amorphous indium-gallium oxide (3:1 In:Ga), In atom (bonded to 6 O at 2.10 to 2.26 Å), quenched structure 7, no defects by LAK on r2SCAN geometries (remark: such values missed their lab check, which had only other elements; a learned potential made the glass; the sign means little, as η is near 1) -> quadrupole coupling C_Q of ¹¹⁵In -79 MHz